1. MgInMoF6 (space group P-31c): r2SCAN+U formation energy -2.88 eV per atom